DFT results

According to PBEsol on r2SCAN geometries, an added Cu atom in a-CaMgSi₂O₆ (Fermi level at mid-gap) (remark: not checked against measurements; a learned potential made the glass) has a ground-state charge state of 1 e.

At the HSE06 level, substitutional silicon (Si_In) with additional hydrogen near the a-HfO₂/a-In₃GaZn₂O₈ heterointerface (3.3 Å into the amorphous In3GaZn2O8 from interface 1) (remark: one site in one model; not checked against measurements) shows an E_bind of H (isolated-atom reference, positive = stable against loss of the atom), E_F at the amorphous In₃GaZn₂O₈ VBM of 5.03 eV, an energy required to remove the H atom to a free atom, with the Fermi level at midgap of amorphous In₃GaZn₂O₈ of 3.90 eV and an energy released on binding a free H atom, with the Fermi level at the conduction-band minimum of amorphous In₃GaZn₂O₈ of 2.77 eV.

According to rev-vdW-DF2, a 2-atom Mn cluster on α-cristobalite SiO2(101) with 4.9 single silanols per nm² (lowest form found, unreacted with the surface) (remark: the same calculation in r2SCAN+rVV10 missed its lab check) has an E_b/n relative to isolated adatoms (positive = attractive) of 0.27 eV, an energy required to detach a single atom from the cluster onto the bare surface as an isolated adatom of 0.53 eV and a per-atom atomization energy of the supported cluster, to free atoms and the bare surface of 0.65 eV.

According to r2SCAN, YPdGa in Pnma (r2SCAN structure, axes b < a < c) has a ballistic conductance per unit area across the (111) plane of 0.499 ×10¹⁵ S/m².

According to r2SCAN+rVV10, polar orthorhombic (Pca21) ZrO2 with Gd on 6.25% of the cation sites and compensating vacancies on 1.56% of the O sites ((111) film at -2% biaxial strain, one quasi-random Zr30Gd2O63 cell, uniform polarization reversal through the tetragonal structure) (remark: the polar phase is strongly distorted) has an average relative displacement of anions and cations on polarization reversal of 0.454 angstrom and a path-averaged dynamical charge of the anion of -2.01 e.

According to r2SCAN, a free-standing 0.8 nm diameter [100] nanowire of TaAs in I4₁md (10 atoms per repeat, as Ta5As5) (remark: not checked against measurements) has an E − E_bulk per atom at 0 K of 0.863 eV atom⁻¹ and an excess energy per unit nominal surface area at 0 K of 1.59 J/m^2.

According to r2SCAN-D4//ωB97X-D3(BJ), the gas-phase dissociation Si(NH2)4 → Si(NH2)3 + NH2 (remark: not checked against measurements) has a ΔE_diss(0 K) of 4.53 eV.

At the r2SCAN+rVV10//rev-vdW-DF2 level, the reaction CH3C(CH2)N* → CH3CN* + CH2* on Cu(111) (remark: not checked against measurements) shows an energy of reaction with all species adsorbed separately of 1.14 eV.

At the optB86b-vdW level, a van der Waals stack of 5 WS₂ monolayers arranged as AbA BaB AbA BaB AbA (sites lettered from the bottom, anions in capitals) (remark: not checked against measurements) shows an average electrostatic potential at the atoms of layer 2 relative to those of layer 1 (layers numbered from the bottom) of 7.1 mV, an average electrostatic potential at the atoms of layer 3 relative to those of layer 2 (layers numbered from the bottom) of 0.1 mV, an average electrostatic potential at the atoms of layer 4 relative to those of layer 3 (layers numbered from the bottom) of -0.1 mV and an average electrostatic potential at the atoms of layer 5 relative to those of layer 4 (layers numbered from the bottom) of -7.1 mV.

At the ωB97M-V/SMD//B3LYP-D4 with 12 explicit outer waters level, ligand substitution in water (C₅H₇NO₄²⁻ + [In(H₂O)₆]³⁺ ⇌ [In(C₅H₇NO₄)(H₂O)₃]⁺ + 3 H₂O) (ligand, in any protonation state: L-glutamate) (remark: this method missed its lab check; the method's mean absolute error on like measurements is 1.8 log units) shows a log K for binding at 25 °C of 13.5 and a standard Gibbs free energy of reaction at 25 °C of -77.1 kJ/mol.

According to r2SCAN molecular dynamics, a recoiling N atom in Si₃N₄ (β-Si3N4 structure, on a threefold axis, bonded to 3 Si, 182-atom cell at 0 K, kicked along [-0.73 0.22 0.51 1], 40° from pointing at a bonded neighbour, on a line that passes 0.4 Å from the Si atom 4.3 Å ahead) has a maximum excursion d_max of the primary knock-on atom (PKA) following a recoil of 29.7 eV of 2.86 angstrom, a maximum excursion d_max of the primary knock-on atom (PKA) following a recoil of 32.6 eV of 3.57 angstrom and a maximum excursion d_max of the primary knock-on atom (PKA) following a recoil of 35.7 eV of 4.72 angstrom.

At the rev-vdW-DF2 level, Zr (single atom) / free-standing pristine 1L 1H-NbS₂ (where it lands) (remark: the same calculation in r2SCAN+rVV10 missed its lab check) shows a magnitude of z relative to the sheet midplane of 2.52 angstrom.